Calculated properties

CuAl2-type Ta2Ni (space group I4/mcm), As substituting for Ni, 1 in 8 / r²SCAN / lattice parameter a: 6.200 Å / lattice parameter c: 4.869 Å / mean dopant-site bond length (CN = 10): 2.641 Å / change in cell volume per atom: 0.925 %
β-LaS2, substitutional Cl on the S site (site 2 of 3), 1 out of 32 / HSE / theoretical largest spacing between adjacent energy levels near the Fermi level: 0.910 eV / theoretical HOMO-LUMO energy gap ΔEHL: 0.000 eV
Fe3Ge (space group Fm-3m), Pt substituting for Ge, 1 in 8 / LDA (remark: doubtful: it includes the strain energy of another functional's geometry) / energy of substitution: 0.97 eV
Ba4ScPb3O12 (space group Im-3m), substitutional In on the Pb site, 1 out of 6 / HLE17 / density of states within about 0.4 eV of the Fermi energy: 0.791 states/eV per atom